Computed values

[DFT-r2SCAN] AgAuO4Y2 (#187), at 300 K: size of cubic forces relative to harmonic forces in per cent for classical thermal motion = 19, percent of heat-carrying phonon scattering due to four-phonon processes = 15, Wigner coherence term as a percentage of total κL = 1
[DFT-r2SCAN] MnN3Sr3 (#63), at 300 K: size of cubic forces relative to harmonic forces in per cent for classical thermal motion = 16, percent of heat-carrying phonon scattering due to four-phonon processes = 9, Wigner coherence term as a percentage of total κL = 5